Computed values

1. OH-terminated α-Al2O3(1-102) with 4.1 terminal OH nm⁻² and 4.1 bridging OH nm⁻², band of the O-H stretch of OH bonded to Al (one mode per cell) at the reacting site after the step O-H* + HfCl4 → O-HfCl3* + HCl, computational cell 1.2 nm² in area: PBEsol (remark: not checked against measurements; the product may have lower forms; rough, from few k-points) infrared intensity per cell, sum of the two in-plane polarizations 21 km/mol
2. α-cristobalite SiO2(101) with 4.9 single silanols per nm², band of the bend of OH bonded to Al and Si (one mode per cell) at the reacting site after the step O-SiMe3* + AlMe2(OiPr) → O-AlMe(OiPr)* + SiMe4 (earlier: SiMe3(NMe2) binds at O-H and loses NMe2 as HNMe2), 1.6 nm² cell: PBEsol (remark: not checked against measurements; the product may have lower forms) I_IR per cell (E ⊥ surface) 91 km/mol
3. clean Si0.25Ge0.75(001)-2×1, band of the Si-H stretch of SiH3 bonded to Si (one mode per cell) at the reacting site after the step SiH4(g) → SiH3* + H* (at the two atoms of one dimer (bare Si and bare Si)), 2.5 nm² cell: r²SCAN+rVV10 (remark: not checked against measurements; the product may have lower forms) I_IR per cell (E ⊥ surface) 22 km/mol
4. InGaZnO4 (amorphous, surface OH: 6.9 nm⁻²), band of the antisymmetric deformation of CH3 bonded to C (4 modes per cell) at the reacting site after the step O-AlMe(OiPr)* + H2O → O-Al(OH)(OiPr)* + CH4 (earlier: AlMe2(OiPr) monomer binds at O-H and loses Me as CH4), computational cell 1.2 nm² in area: rev-vdW-DF2 (remark: not checked against measurements; one small patch, and a learned potential made the glass; the product may have lower forms) I_IR per cell (E ⊥ surface) 6.5 km/mol
5. otherwise H-covered Si(001)-2×1, band of the umbrella of GeH3 bonded to Si (one mode per cell) at the reacting site after the step Ge2H6(g) → GeH3* + GeH3* (at the two atoms of one dimer (bare Si and bare Sn)), 2.4 nm² cell: r²SCAN+rVV10 (remark: not checked against measurements; the product may have lower forms) I_IR per cell (E ⊥ surface) 120 km/mol
6. adsorbate-free (-111) face of monoclinic-phase HfO2, band of the torsion of CH3 bonded to N (mixed with the skeletal bend at Si bonded to two C, N and O; rock of CH3 bonded to Si; the highest in wavenumber of 3 such; one mode per cell) at the reacting site after the step SiMe2(NMe2)2 → SiMe2(NMe2)* + NMe2*, computational cell 1.3 nm² in area: PBEsol (remark: not checked against measurements; the product may have lower forms) I_IR per cell (E ⊥ surface) 0.0 km/mol
7. β-Si3N4(0001) with 6.0 NH2 and 6.0 NH per nm², band of the antisymmetric N-H stretch of NH2 bonded to Hf (2 modes per cell) at the reacting site after the step N-Hf(NH2)(NEtMe)2* + NH3 → N-Hf(NH2)2(NEtMe)* + HNEtMe (earlier: Hf(NEtMe)4 binds at N-H and loses NEtMe as HNEtMe, then NH3 replaces the grafted group's NEtMe with NH2, releasing HNEtMe), 1.5 nm² cell: rev-vdW-DF2 (remark: not checked against measurements; the product may have lower forms) I_IR per cell (E ⊥ surface) 0.8 km/mol
8. (10-10) surface of AlN with one NH2 group bonded to each outermost aluminum and one hydrogen atom to each outermost nitrogen, band of the bend of NH bonded to three Al (the 2nd highest in wavenumber of 4 such; one mode per cell) at the reacting site before the step N-H* + N-Hf(NH2)3* → (N)2Hf(NH2)2* + NH3 (earlier: HfCl4 binds at N-H and loses Cl as HCl, then NH3 replaces the grafted group's Cl with NH2, releasing HCl (three times)), computational cell 0.9 nm² in area: PBEsol (remark: not checked against measurements; another conformer than in r2SCAN+rVV10) I_IR per cell (E ⊥ surface) 0.0 km/mol